First-principles data

When diamond-cubic Ge in Fd-3m is calculated with DFT (PBEsol), the compression modulus is 68 GPa. In experiments on Ge (Fd-3m), the bulk modulus is 77.2 GPa (diamond, 298 K).
We ran SevenNet-0 (machine-learned potential) on trigonal WSiC2 in P3m1 and found that its compression modulus is 225 GPa.
When cubic BaCd3O4 in Pm-3m is calculated with DFT (PBE), the compression modulus is 96 GPa.
We ran MACE-MPA-0 (machine-learned potential) on orthorhombic Mn3Co3Sn2 in Amm2 and found that its compression modulus is 103 GPa.